lanthanum ferrite in Imma, No. 74, under biaxial strain of -0.8% in the (001) plane by r2SCAN → distance from La to its farthest first-shell neighbor 3.264 Å, ε⊥ (normal to the (001) plane) 0.548 %
LaPt4CuGa2 in C2/m, -0.75% biaxial strain in the (001) plane by r2SCAN → distance from La to its farthest first-shell neighbor 3.115 Å, ε⊥ (normal to the (001) plane) 0.818 %